Computed values

Within PET-OMat-S (machine-learned potential), Ta4NbC5 [R-3m] is found to have an enthalpy of formation of -0.62 eV per atom.
InGa2AlSe6 [R3] (-1.6% biaxial strain in the (0001) plane) was studied in PBE, where its calculated VBM–CBM gap equals 0.00 eV.